antifluorite Ca2Ge, temperature: 300, mass of: Ge, mass: 28.1 / Boltzmann equation in r2SCAN, with Ge's mass set to 28.1 / share of κ_lat due to interband phonon tunnelling at 300 K (r2SCAN, Boltzmann equation, mass substitution on one element): 2 % / four-phonon contribution to the total scattering rate of heat-carrying phonons at 300 K with one element's mass modified (BTE, r2SCAN): 6 % / mean free path Λ_50 at which the normalized cumulative κ_lat reaches 0.5 (r²SCAN BTE, one element's mass modified, T = 300 K): 36.3 nm
In2Ge3Se2Cl2 (space group Cm, monoclinic) / r2SCAN+rVV10 / theoretical min. direct gap: 1.05 eV
Co2AlB2 (space group Cmmm, orthorhombic) / DFT (PBEsol) / volume per atom: 8.8 A^3/atom
Ti3Mo2Si3C (space group P63/mcm, hexagonal) / r2SCAN meta-GGA / volume per atom: 13.5 A^3/atom
CsClF (space group I4/mmm, tetragonal) / HSE06 hybrid DFT / theoretical VBM–CBM gap: 4.97 eV
NaIO2F2 (space group P2/c) / r2SCAN+rVV10 / net magnetization: 0.00 μB/atom
Ba(SeCN)2 (space group C2/c) / r2SCAN+rVV10 / D_calc: 3.66 g cm⁻³ / decomposition energy ΔE_d (compound minus competing phases): 263 meV/atom / E_coh per atom: 5.12 eV per atom
LiBeGe2P (space group P3m1, trigonal) / r2SCAN meta-GGA / electronic dielectric constant: 13.09 / frequency of the lowest Γ-point optical mode: 123 cm-1 / highest phonon frequency at Γ with the non-analytical term correction: 541 cm-1 / inverse effective dielectric constant (1/ε_∞ − 1/ε_0): 0.0130